Compound; Space group; Functional; Harmonic mean of the directional hole effective masses [m_e]
MgPb3SnS5; R3m; SCAN; 0.182